First-principles data

CoNiPtSi6 [Imm2, orthorhombic]
functional: PET-OMat-S (machine-learned potential)
isotropic aggregate V_S: 2.591 km/s
Θ_D (elastic): 361.0 K

Mn3AgN [C222, orthorhombic], Co_Mn defect (site 2 of 2), 1 of 18 replaced
functional: LDA
remark: doubtful
density of electronic states g(E) within roughly 0.4 eV on either side of the Fermi level: 0.735 states/eV per atom
spin polarisation near the Fermi level: -3.33 %
M_tot per cell: 3.137 μB
largest atomic spin magnetic moment: 3.229 μB